Simulation summary

With r2SCAN meta-GGA, we obtain for K2Au3Te3 [Fdd2] a bulk modulus of 36 GPa. With r2SCAN meta-GGA, we obtain for ZrCuSi2 [P4/nmm, No. 129] a bulk modulus of 137 GPa. Calculations on Fe2AlSi [Fm-3m, No. 225] with r2SCAN meta-GGA yield a bulk modulus of 241 GPa. Calculations on Sc2ZrTe4 [Cmmm, No. 65] with r2SCAN+rVV10 yield a bulk modulus of 55 GPa. With r2SCAN meta-GGA, we obtain for AgPO3 [C2/c, No. 15] a bulk modulus of 27 GPa. Calculations on SrAcAlTiO6 [P4/nmm, No. 129] with r2SCAN meta-GGA yield a bulk modulus of 192 GPa. With r2SCAN+rVV10, we obtain for Cu2WTe4 [P-42c, No. 112] a bulk modulus of 29 GPa. With r2SCAN meta-GGA, we obtain for Rb3Ti8N12 [P-3m1, No. 164] a bulk modulus of 132 GPa. With r2SCAN+rVV10, we obtain for MgNiIn4Al4F30 [P-1] a bulk modulus of 42 GPa. Calculations on Li2Mg30Zn8O39 [P-4m2, No. 115] with r2SCAN meta-GGA yield a bulk modulus of 160 GPa. With r2SCAN meta-GGA, we obtain for Pd2AuTl [P4/mmm, No. 123] a bulk modulus of 138 GPa. Calculations on Mo2Tc2C3 [P-6m2] with r2SCAN meta-GGA yield a bulk modulus of 359 GPa. As measured, LiTaO3 (R3c) has a bulk modulus of 125.9 GPa (single crystal, 298 K, constant E, Reuss value from measured single-crystal elastic constants). Calculations on LiTaO3 [Pnma] with r2SCAN meta-GGA yield a bulk modulus of 88 GPa. With r2SCAN meta-GGA, we obtain for BaCd4Al12TeSe8S12 [Fmm2, No. 42] a bulk modulus of 30 GPa. Calculations on Fe13O20 [P21/c, No. 14] with r2SCAN+U yield a bulk modulus of 206 GPa. Calculations on VO[BO2F(OH)] [P-1, No. 2] with r2SCAN+U+rVV10 yield a bulk modulus of 29 GPa. Calculations on Na2(BH4)Cl [I41/a] with r2SCAN+rVV10 yield a bulk modulus of 27 GPa. With r2SCAN meta-GGA, we obtain for NaLiRh5CuAu4In20 [Cm, No. 8] a bulk modulus of 84 GPa. Calculations on BeAlCrO4 [P4122] with r2SCAN meta-GGA yield a bulk modulus of 217 GPa. With r2SCAN meta-GGA, we obtain for Au4Cd2In [I4/mmm, No. 139] a bulk modulus of 99 GPa. With r2SCAN+rVV10, we obtain for CsRbHf4Zr4N10 [Pmma, No. 51] a bulk modulus of 170 GPa. Calculations on Rb2LiAlF6 [Fm-3m, No. 225] with r2SCAN meta-GGA yield a bulk modulus of 51 GPa. With r2SCAN+U+rVV10, we obtain for CrSiF6 [P-1] a bulk modulus of 39 GPa. Calculations on CsSc4Se4S2 [P2/m] with r2SCAN meta-GGA yield a bulk modulus of 38 GPa.